Computed values

Formula	System	Theory	Remark	Result
gaseous P(OMe)⁺	cation of: methoxophosphorus	ωB97M-V//ωB97X-D3(BJ)	-	multiplicity of the electronic ground state 2
gaseous SbF	-	ωB97M-V//PBE0-D3(BJ)	-	ground-state spin multiplicity (2S+1) 3
gaseous MoOCl⁺	cation of: chlorooxomolybdenum	ωB97M-V//ωB97X-D3(BJ)	-	multiplicity of the electronic ground state 3
gaseous In(NMe2)2⁺	cation of: bis(dimethylamido)indium	ωB97M-V//ωB97X-D3(BJ)	a ground state's spin is unsure	multiplicity of the electronic ground state 1
gaseous WH2Cl2⁻	anion of: dichlorodihydridotungsten	ωB97M-V//ωB97X-D3(BJ)	-	multiplicity of the electronic ground state 4
gaseous NiH(tmeda)Cl	tmeda: tetramethylethylenediamine	ωB97M-V//ωB97X-D3(BJ)	a ground state's spin is unsure	ground-state spin multiplicity (2S+1) 3
gaseous Ir(CO)(PF3)⁻	anion of: carbonyl(trifluorophosphine)iridium	ωB97M-V//ωB97X-D3(BJ)	-	multiplicity of the electronic ground state 1
gaseous LuBr	name: lutetium monobromide	ωB97M-V//ωB97X-D3(BJ)	-	multiplicity of the electronic ground state 1
gaseous W(OMe)3⁻	anion of: trimethoxotungsten	ωB97M-V//ωB97X-D3(BJ)	-	multiplicity of the electronic ground state 3
gaseous VMe⁻	anion of: methylvanadium	ωB97M-V//ωB97X-D3(BJ)	-	multiplicity of the electronic ground state 4
gaseous RhCp(C4H6)⁻	anion of: (butadiene)(cyclopentadienyl)rhodium	ωB97M-V//ωB97X-D3(BJ)	the ion is at best metastable	multiplicity of the electronic ground state 2
gaseous GaBrI⁺	cation of: bromoiodogallium	ωB97M-V//ωB97X-D3(BJ)	-	multiplicity of the electronic ground state 1
gaseous Ge(OtBu)2	-	ωB97M-V//PBE0-D3(BJ)	-	ground-state spin multiplicity (2S+1) 1
gaseous WHCl2⁻	anion of: dichlorohydridotungsten	ωB97M-V//ωB97X-D3(BJ)	-	multiplicity of the electronic ground state 5
gaseous MoMeCl⁺	cation of: chloro(methyl)molybdenum	ωB97M-V//ωB97X-D3(BJ)	-	multiplicity of the electronic ground state 4
gaseous V(NH2)4	-	ωB97M-V//PBE0-D3(BJ)	-	ground-state spin multiplicity (2S+1) 2